Calculated properties

gas-phase EI fragmentation ScCl₂Br + e⁻ → [ScCl₂]⁺ + Br + 2e⁻ by r2SCAN-D4//ωB97X-D3(BJ) (remark: not checked against measurements) -> minimum energy thermochemically required for the reaction at 0 K 11.58 eV
one carbon atom incorporated on the scandium sublattice in the outermost plane of the scandium-terminated (010) face of ScSi, axes c < a < b, C relaxes off the site by BEEF-vdW on rescaled rev-vdW-DF2 geometries (remark: the same calculation in rev-vdW-DF2 missed its lab check on pure metals) -> formation energy of substitutional C at the Sc site with respect to CH₄(g) − 2 H₂(g) and Sc(s) 4.62 eV
silicon-assisted abstraction NiCl₂* + Si* → NiCl* + SiCl* on Ni-terminated δ-Ni₂Si(100) (axes b < a < c) by harmonic transition-state theory on r2SCAN+rVV10//rev-vdW-DF2 (remark: the same calculation in rev-vdW-DF2 missed its lab check on barriers; the surface itself rearranges; the saddle is only one stage's, and another may be higher; DFT didn't follow the whole path) -> 200 °C forward rate constant per site at unit coverages, log10(k/s⁻¹) 10.2, 300 °C forward rate constant per site at unit coverages, log10(k/s⁻¹) 10.6, 400 °C forward rate constant per site at unit coverages, log10(k/s⁻¹) 10.9
Ru(EtCp)(dmpd) adsorbed on Ru(0001), dmpd: 2,4-dimethylpentadienyl by optB88-vdW//rev-vdW-DF2 (remark: the same calculation in rev-vdW-DF2 missed its lab check on binding energies; an adsorbed state has a lower form, perhaps behind a barrier) -> G_ads (harmonic), 10 Pa, 200 °C -0.23 eV, G_ads (harmonic), 10 Pa, 300 °C 0.05 eV, G_ads (harmonic), 10 Pa, 400 °C 0.31 eV
monoclinic HfO₂(010) film with W(110) top and bottom electrodes and 5.6 × 10¹⁴ cm⁻² of extra oxygen, Al on Hf's site (3.0 Å into the monoclinic HfO2(010) from the electrode's outer plane; nearest its centre are Al at 0.0 Å, O at 1.9 Å and O at 1.9 Å) in a stack by PBEsol on r2SCAN geometries (remark: atoms' shifts narrowly missed their lab check; one small model of the interface) -> initial-state O 1s core-level shift (CLS) in binding energy due to the defect for a single atom at 3.6 Å from its centre (lower in value of 2 inequivalent sites there) -0.04 eV, defect-induced O 1s core-level binding energy shift (initial-state approximation, single atom at 3.6 Å from the defect centre, higher-valued of 2 groups there) 0.02 eV
a Si vacancy near the interface of pseudomorphic Si0.75Ge0.25 on Si(001), 0.7 Å into the Si from interface 1, at a site bonded to 4 Si by HSE06 (remark: one site in one model; shallow levels aren't counted; a nearby site is lower; a lower state of another sort isn't counted) -> preferred charge state in the p-type limit (Fermi level at the Si₀.₇₅Ge₀.₂₅ VBM) 0.00 e, stable defect charge state at E_F = E_C of Si₀.₇₅Ge₀.₂₅ -2 e
gas-phase reaction AlH2(CH3) → Al(CH3) + H2 by PBE0-D3(BJ) -> abs(ν_imag) at the TS 1323 cm-1, shortest Al-H distance in the transition state (breaking bond) 1.586 Å, longest Al-H distance in the transition state (breaking bond) 1.815 Å, forming H–H bond length in the transition state 1.347 Å
the aqueous equilibrium [Zn(C3H3O4)(H2O)5]⁺ ⇌ [Zn(C3H2O4)(H2O)4] + H2O + H⁺, ligand, in any protonation state: malonate by ωB97M-V/SMD//B3LYP-D4 with no outer waters and a literature proton hydration energy (remark: this method missed its lab check; the method's mean absolute error on like measurements is 4.1 log units) -> pKa (25 °C) -0.7, standard free energy of reaction (ΔG°_r, 25 °C) -3.9 kJ mol⁻¹